DFT results

r2SCAN ΔSCF on r2SCAN+rVV10 geometries predicts that a surface Ti atom (bonded to 5 N, and to O of the adsorbate; 0.1 Å below the adsorbate-free surface's top heavy atom; one of 2 alike) beside intact adsorbed acetylacetone (enol) on bare TiN(100) surface (coverage = 0.86/nm2) (remark: its lab check passed, but had no case like this) has a Ti 2p3/2 chemical shift referenced to the substrate's own Ti 2p3/2 line of 0.31 eV, an initial-state contribution to the Ti 2p3/2 core-level shift relative to the substrate peak of 0.38 eV and a core-hole screening contribution to the Ti 2p3/2 BE shift relative to the substrate signal of -0.07 eV.